formula & symmetry & theory & remark & bulk/shear modulus ratio & longitudinal wave speed c$_L$ [km s⁻¹] & transverse sound velocity [km s⁻¹] & Debye-averaged speed of sound [km s⁻¹] & Debye temperature [K] & amorphous limit of the lattice thermal conductivity [W/(m K)] \\
\hline
C10H24AlN3 & P-1 & r2SCAN+rVV10 & - & 2.13 & 4.01 & 2.15 & 2.40 & 361 & 1.2 \\
WTiN$_2$ & P4/mmm, tetragonal & r²SCAN & metallic, and in good metals electrons carry most of the heat & 2.67 & 6.83 & 3.41 & 3.83 & 532 & 1.7 \\
IrNiSr$_2$O$_6$ & P2$_1$/c, monoclinic & r2SCAN+U & - & 2.43 & 5.72 & 2.95 & 3.30 & 428 & 1.2 \\
ordered Ba$_{0.75}$Ca$_{0.25}$ & Immm, orthorhombic & r²SCAN & metallic, and in good metals electrons carry most of the heat & 1.53 & 2.45 & 1.45 & 1.61 & 122 & 0.19 \\
AlZnNa$_2$F$_7$ & Imma, orthorhombic & r²SCAN & - & 1.87 & 5.93 & 3.32 & 3.69 & 481 & 1.3 \\
Ca2HfS4 & Cmmm & r²SCAN & - & 1.45 & 5.03 & 3.02 & 3.34 & 340 & 0.72 \\
potassium silicide (KSi) & I4$_1$/acd, tetragonal & r²SCAN & - & 1.63 & 4.30 & 2.49 & 2.77 & 265 & 0.53 \\
InAuS & P2$_1$/c, monoclinic & r²SCAN & - & 2.41 & 3.28 & 1.70 & 1.90 & 198 & 0.46 \\
BiSr$_4$Te$_3$ & Pm$\bar{3}$m, cubic & r2SCAN+rVV10 & metallic, and in good metals electrons carry most of the heat & 2.04 & 3.28 & 1.79 & 1.99 & 177 & 0.34 \\
Ga$_2$VTi$_3$ & Cmmm, orthorhombic & r²SCAN & metallic, and in good metals electrons carry most of the heat & 1.86 & 5.85 & 3.27 & 3.64 & 434 & 1.1 \\
Pt2ZrSi & Cmcm & r²SCAN & metallic, and in good metals electrons carry most of the heat & 2.44 & 5.04 & 2.60 & 2.91 & 343 & 0.89 \\
Ga$_7$ZnLa$_2$ & P$\bar{4}$m2, tetragonal & r²SCAN & metallic, and in good metals electrons carry most of the heat & 2.13 & 4.23 & 2.27 & 2.54 & 278 & 0.66 \\
C$_{12}$H$_8$O$_2$ & P2$_1$/c, monoclinic & r2SCAN+rVV10 & - & 2.15 & 4.05 & 2.17 & 2.42 & 344 & 1.1 \\
Cu3TiO4 & P21/c & r2SCAN+U & - & 3.57 & 6.04 & 2.73 & 3.07 & 407 & 1.3 \\
ScNiSr$_2$PO$_3$ & P4/nmm, tetragonal & r²SCAN & metallic, and in good metals electrons carry most of the heat & 1.85 & 6.07 & 3.40 & 3.79 & 452 & 1.2 \\
SmZrF7 & P21 & r²SCAN & - & 1.75 & 4.62 & 2.63 & 2.92 & 344 & 0.86 \\
LiSrAlF6 & P-31c & r²SCAN & - & 2.07 & 5.62 & 3.05 & 3.40 & 435 & 1.2 \\
C22H14N2 & P-1 & r2SCAN+rVV10 & - & 2.29 & 3.96 & 2.08 & 2.32 & 316 & 0.94 \\
Sr3Al2WO9 & P-3m1 & r²SCAN & - & 1.62 & 7.15 & 4.16 & 4.61 & 611 & 1.7 \\
Zn$_{10}$Rh$_{18}$FeB$_8$ & P4/mbm, tetragonal & r²SCAN & metallic, and in good metals electrons carry most of the heat & 2.49 & 5.84 & 2.98 & 3.34 & 434 & 1.2 \\
Ga$_2$PtSr$_2$ & C2/m, monoclinic & r²SCAN & metallic, and in good metals electrons carry most of the heat & 2.41 & 3.38 & 1.75 & 1.96 & 195 & 0.43 \\
BaMg3Sn2 & C2/m & r²SCAN & metallic, and in good metals electrons carry most of the heat & 1.55 & 4.08 & 2.40 & 2.66 & 259 & 0.53 \\
Y$_8$AsP$_3$Se$_4$ & R$\bar{3}$m, rhombohedral & r²SCAN & metallic, and in good metals electrons carry most of the heat & 1.51 & 5.49 & 3.26 & 3.61 & 374 & 0.81 \\
C$_7$H$_7$KO$_6$S & P$\bar{1}$, triclinic & r2SCAN+rVV10 & - & 2.73 & 3.84 & 1.91 & 2.14 & 292 & 0.89 \\